Computed values

| Crystal | Space group | System | Method | Remark | ²⁹Si principal hyperfine coupling constant (smallest in magnitude) [MHz] | Middle principal silicon-29 HFC value by magnitude [MHz] | Largest-magnitude principal value of the ²⁹Si hyperfine tensor [MHz] |
|---|---|---|---|---|---|---|---|
| diamond cubic Si | Fd-3m | Cu_{Si}, charge -2, spin 1/2, about Cs symmetry, nucleus: Si with 1 Cu at 2.27 Å and 3 Si at 2.33 to 2.37 Å, 3.61 Å from the atom with the most spin, mean of 2 alike | HSE06 | the isotropic part lacks core polarization | -45.0 | -46.7 | -68.8 |